Simulation summary

orthorhombic ordered Mn₂Ga₀.₅Al₀.₅ (space group Cmmm) | r²SCAN | volume: 11.3 Å³ per atom